Simulation summary

formula & symmetry & system & method & IP [eV] \\
\hline
brucite MgH2O2 & P-3m1 & sheet, 3 layers & r²SCAN+D3(BJ) & 4.65 \\